Simulation summary

formula & space group & expt. & method & calculated band gap E_g [eV] \\
\hline
rhombohedral NbLu2LiO6 & R3 & - & HSE06 & 5.66 \\
triclinic Mo3Sn2F13 & P-1 & - & PBE & 1.77 \\
Sb4Se3SI4 & Pm & - & optB86b-vdW & 1.28 \\
monoclinic SnTl4Se2S2 & Cc & - & r²SCAN+rVV10 & 1.50 \\
cubic HfMgF6 & Fm-3m & - & r²SCAN & 8.38 \\
monoclinic ScCuPN3 & Cc & - & HSE06 & 2.43 \\
cubic perovskite RbPbF3 & Pm-3m & - & HSE06 & 3.87 \\
spinel Mg2GeO4 & - & Mg2GeO4 (spinel, Fd-3m): optical gap = 5.1 eV (film, spectroscopic ellipsometry) & an optimally tuned hybrid with spin-orbit coupling & 6.64 \\
Al6C3N2 & R-3m & - & HSE06 & 0.40 \\
trigonal MgNa5SiAs & P-3m1 & - & PBE & 0.00 \\
orthorhombic AsOCl3 & Cmc2_1 & - & rev-vdW-DF2 & 2.71 \\
LaPS & Pnma & - & r²SCAN+rVV10 & 0.49 \\